First-principles data

r2SCAN+U predicts that ScCo$_{3}$Sr$_{6}$O$_{12}$ [P1] has an elastic stiffness C45 of 18.1 GPa, an elastic stiffness C46 of 17.0 GPa and an elastic stiffness C56 of 14.0 GPa.
r²SCAN predicts that Hg$_{2}$AgPO$_{4}$ [Pbam] has an elastic stiffness C44 of 20.7 GPa, an elastic stiffness C55 of 23.6 GPa and an elastic stiffness C66 of 31.9 GPa.
r2SCAN+rVV10 predicts that Ta2PdSe4S2 [C2/m] has an elastic stiffness C11 of 42.2 GPa, an elastic stiffness C12 of 11.4 GPa, an elastic stiffness C13 of 21.5 GPa, an elastic stiffness C22 of 171 GPa, an elastic stiffness C23 of 28.0 GPa and an elastic stiffness C33 of 155 GPa.
r²SCAN predicts that Ga$_{2}$Au$_{3}$Pd$_{2}$ [C2/m] has an elastic stiffness C46 of -2.0 GPa.
r²SCAN gives Sc$_{3}$RbF$_{10}$ [Pmma] an elastic stiffness C11 of 123 GPa, an elastic stiffness C12 of -4.9 GPa, an elastic stiffness C13 of -21.3 GPa, an elastic stiffness C22 of 190 GPa, an elastic stiffness C23 of 47.9 GPa and an elastic stiffness C33 of 92.2 GPa.
r²SCAN gives Mg3Mn2Al18 [Fd-3m] an elastic stiffness C11 of 141 GPa, an elastic stiffness C12 of 52.4 GPa and an elastic stiffness C44 of 51.1 GPa.
r²SCAN gives SnCuSm [P6$_{3}$/mmc] an elastic stiffness C11 of 168 GPa, an elastic stiffness C12 of 59.8 GPa, an elastic stiffness C13 of 49.6 GPa, an elastic stiffness C33 of 88.2 GPa and an elastic stiffness C44 of 54.4 GPa.
r²SCAN gives BePd$_{3}$ [Cmcm] an elastic stiffness C44 of 21.7 GPa, an elastic stiffness C55 of 69.6 GPa and an elastic stiffness C66 of 62.2 GPa.
r2SCAN+U gives sodium hexachlorotitanate(III) [P2$_{1}$/c] an elastic stiffness C44 of 11.6 GPa, an elastic stiffness C55 of 8.9 GPa, an elastic stiffness C66 of 15.3 GPa, an elastic stiffness C15 of -1.3 GPa, an elastic stiffness C25 of -2.5 GPa and an elastic stiffness C35 of 4.8 GPa.
r²SCAN predicts that V$_{3}$Sc$_{2}$Si$_{4}$ [P4$_{1}$2$_{1}$2] has an elastic stiffness C11 of 278 GPa, an elastic stiffness C12 of 87.9 GPa, an elastic stiffness C13 of 64.7 GPa, an elastic stiffness C33 of 325 GPa, an elastic stiffness C44 of 105 GPa and an elastic stiffness C66 of 132 GPa.
r²SCAN predicts that MnPS [Pmn2$_{1}$] has an elastic stiffness C11 of 90.2 GPa, an elastic stiffness C12 of 28.5 GPa, an elastic stiffness C13 of 35.4 GPa, an elastic stiffness C22 of 137 GPa, an elastic stiffness C23 of 48.4 GPa and an elastic stiffness C33 of 114 GPa.
r²SCAN predicts that Zn$_{2}$CuNi$_{6}$ [C2/m] has an elastic stiffness C44 of 116 GPa, an elastic stiffness C55 of 67.5 GPa, an elastic stiffness C66 of 119 GPa, an elastic stiffness C15 of 40.2 GPa, an elastic stiffness C25 of -4.3 GPa and an elastic stiffness C35 of -35.5 GPa.